{"compound": "Mo2AlC", "space_group": "R3m", "system": "(11-20) surface, 4.5 Å film", "method": "HSE", "remark": "doubtful: it includes the strain energy of another functional's geometry", "surface formation energy [J/m2]": 2.6}
{"compound": "PtAg3 (100) surface", "space_group": "I4/mmm", "system": "thickness t = 6.1 Å", "method": "r2SCAN+SOC", "surface formation energy [J/m2]": 1.3}
{"compound": "Mg3Pd2In", "space_group": "P4/mmm", "system": "(110) surface, 8.7 Å film", "method": "r²SCAN", "surface formation energy [J/m2]": 1.0}
{"compound": "Ca5Pb3", "space_group": "P63/mcm", "system": "(10-11) surface, 7.8 Å film", "method": "HSE12s", "remark": "doubtful: it includes the strain energy of another functional's geometry", "surface formation energy [J/m2]": 0.7}
{"compound": "Cd2Zn2S3Se (11-20) surface", "space_group": "R3m", "system": "thickness t = 4.0 Å", "method": "r2SCAN+D4", "surface formation energy [J/m2]": 0.5}
{"compound": "ZrNiCuSi2 (100) surface", "space_group": "I-4m2", "system": "thickness t = 3.7 Å", "method": "r²SCAN", "surface formation energy [J/m2]": 2.1}
{"compound": "Cs4CrTe4 (110) surface", "space_group": "I-42m", "system": "thickness t = 21.2 Å", "method": "GGA-PBEsol", "surface formation energy [J/m2]": 0.2}
{"compound": "CaMgS2 (001) surface", "space_group": "Cmcm", "system": "thickness t = 13.7 Å", "method": "SG4", "surface formation energy [J/m2]": 0.3}